Simulation summary

1. Bi2ScFeO6 (space group R3), +2% (11-20) biaxial strain: PET-OMat-S (machine-learned potential) E(ε) − E(0) 5.056 meV per atom, average in-plane normal stress (+ tensile, − compressive) 2.924 GPa
2. In5GaP6 (space group P3m1), [0001] axis strained uniaxially by +0.75%: HSE06@PBE calculated lowest direct band-gap energy E_dir 1.207 eV